First-principles data

- VTiLiO$_{4}$ (space group P4$_{3}$, No. 78): r2SCAN+U maximum magnetic moment on an individual atom 1.48 μ_B, magnetic polarization J 0.00 T, ferromagnetic stabilization energy relative to the lowest competing magnetic order -5 meV per magnetic atom
- ZrSi2-type hafnium digermanide: r2SCAN+rVV10 intermediate principal plasma energy normalized to the largest 0.97, solar absorptance of a flat surface 42 %, light transmittance τ$_{v}$ of a layer of thickness 10 nm under daylight illumination 17 %, plasmonic figure of merit −ε′/ε″ at 633 nm 0.00, spectral reflectance at 633 nm 57 %, ΔR between polarizations at 633 nm 7 points